Ge2 Nb1 Si6 Ta1 W2 (Pc, No. 7) (superlattice, 2/2 stacking) was studied in r²SCAN, where its mean distance from Nb to its 10 nearest neighbours equals 2.694 Å and its mean distance from Ta to its 10 nearest neighbours equals 2.696 Å.